First-principles data

the decomposition of Rh(CH2CHCH2)(CO)2* to Rh(CO)2* + CH2CHCH2* on the (110) face of RhAl terminated by both aluminum and rhodium and carrying 15.8 Al adatoms per square nanometer (1.01 nm² cell) was studied in harmonic transition-state theory on RPBE//rev-vdW-DF2 (remark: the surface itself rearranges; DFT didn't follow the whole path; the saddle is mainly another motion than the bond's breaking; may be too fast, as any rise to the separated fragments isn't counted), where its log10 of the forward rate constant in s⁻¹ (200 °C) equals 12.5, its log10 of the forward rate constant in s⁻¹ (300 °C) equals 12.7, its log10 of the forward rate constant in s⁻¹ (400 °C) equals 12.9 and its log10 of the reaction probability per collision from the gas (300 °C) equals -2.2.
Within harmonic transition-state theory on RPBE//rev-vdW-DF2, WCl6_ads + BH2_ads → WCl5_ads + BH2Cl_ads over W(110) (remark: only an estimate, as no saddle converged; further bonds break past the saddle) is found to have a log10 of the forward rate constant in s⁻¹ (200 °C, per site at unit coverages) of 12.2, a log10 of the forward rate constant in s⁻¹ (300 °C, per site at unit coverages) of 12.3, a log10 of the forward rate constant in s⁻¹ (400 °C, per site at unit coverages) of 12.3 and a log10 of the backward rate constant in s⁻¹ (300 °C, per site at unit coverages) of -7.7.